monoclinic Si7Ge6Sn in #8, P at the Si position (site 6 of 7), 1 of 21 replaced by PET-OMat-S (machine-learned potential) => energy of substitution 0.3 eV
Al7P2As2Sb3 in R3m, Si substituting for P (site 2 of 2), 16.7% Si by PBEsol => unit cell dimension a 4.115 Å, unit-cell edge length c 71.18 Å, doped-site bond distance d_avg, averaged over the 4 nearest neighbours 2.458 Å, change in average atomic volume 0.262 %
α-gallium, (010) surface plane, t_film = 11.6 Å by r2SCAN+D3(BJ) => E_vac − EF 4.6 eV; vs lab value: Ga (A11, Cmce): work function = 4.16 eV (photoelectric)
orthorhombic SnSi2CGe2 in #44 by PBE (remark: doubtful: it includes the strain energy of another functional's geometry) => E_f 0.4 eV/atom
rhombohedral GeSb2SeTe3 in #160 by r2SCAN+SOC (remark: doubtful: the gap is so narrow that the bands may be crossed or inverted) => calculated direct band gap 0.025 eV
TaWS4 in Cm by rev-vdW-DF2 => DOS within ~0.2 eV of EF 0.413 states/eV per atom
monoclinic WMo2VS3O5 in #8 by PET-OMAD-S (machine-learned potential) (remark: doubtful: it includes the strain energy of another functional's geometry) => mixing enthalpy with respect to Cm WMo2VS8 and Cm WMo2VO8 47.41 meV/atom
Pb6S3Se2Te in C2/m by LDA (remark: doubtful: it includes the strain energy of another functional's geometry) => E_f -0.5 eV/atom
monoclinic In2GaAl2As5 in #8, (010) surface plane, t_film = 8.3 Å by HSE06@PBE => CBM depth below vacuum 3.7 eV
γ-stannous fluoride in #92, (001) surface plane, t_film = 10.2 Å by LDA => calculated direct band gap 2.783 eV
monoclinic In2GaPAs2 in #8, neutral vacant As site (next to 1 Ga and 3 In), relative to the pure elements, supercell of 36 atoms by PBEsol (remark: doubtful) => formation enthalpy 2.2 eV
cubic rubidium hexafluoronickelate(IV) in #225, (110) surface plane, t_film = 8.9 Å by PBEsol => surface energy per unit area 0.2 J/m2
orthorhombic copper aluminum diselenide in #38, freestanding sheet, 2-layer by rev-vdW-DF2 => DOS within ~0.2 eV of EF 0.198 states/eV per atom
BC2N in Pmm2, neutral B vacancy, 32-atom cell, from the pure elements by PBEsol => formation enthalpy 5.7 eV
orthorhombic ScNbSi2 in #26, (010) surface plane, t_film = 15.6 Å by PBE => mean NN distance 2.536 Å, vertical distance between the film's topmost and bottommost nuclei 14.59 Å, shortest nearest-neighbor distance 2.390 Å
Al4Te2SeS, sheet by LDA (remark: doubtful: it includes the strain energy of another functional's geometry) => E_f -0.5 eV/atom
monoclinic Sn2Ge4Se3Te3 in #8, (010) surface plane, t_film = 12.5 Å by HSE06@PBE => CBM depth below vacuum 3.9 eV
trirutile magnesium tantalate, neutral vacant O site (site 2 of 2), relative to the pure elements, supercell of 36 atoms by PBEsol => formation enthalpy 6.7 eV
trigonal CdZnS2 in #156, (11-20) surface plane, t_film = 5.9 Å by PBE0@PBE => calculated band gap 4.1 eV
rhombohedral TaAsCl in #160 by r²SCAN (remark: doubtful: it includes the strain energy of another functional's geometry) => E_f -0.6 eV/atom
LiZn in Pm-3m, (110) surface, 12.9 Å film by PBEsol => DOS within ~0.2 eV of EF 0.403 states/eV per atom
half-Heusler TiPtGe in #216 by PBEsol => volume 17 Å^3/atom
cubic thallium iodide in #225, (001) surface plane, t_film = 3.6 Å by LDA (remark: doubtful: it includes the strain energy of another functional's geometry) => surface energy per unit area 0.2 J/m2
orthorhombic RbLi2I3 in #71 by PBE => volume 36 Å^3/atom